Si at the Mo(110)/TiN(111) coincidence interface with N-terminated TiN, one solute atom per 0.98 nm², matched at 14:13 surface cells, rotated by 0.8°, TiN strained by 0.2% and -2.7% / r²SCAN (remark: not checked against measurements; an idealized interface, with no sites tried inside the TiN; the fracture surfaces are metastable) / free-surface segregation energy of a substitutional solute in molybdenum, segregated to the Mo fracture surface (negative if bound) -1.61 eV
Cu at the Σ5 (210)[001] symmetric tilt grain boundary in bcc Mo, one solute atom per 0.89 nm² / r²SCAN (remark: not checked against measurements) / FS segregation energy with the solute in its most stable site on either fracture surface, substitutional site in bulk Mo as zero (negative = bound) -1.76 eV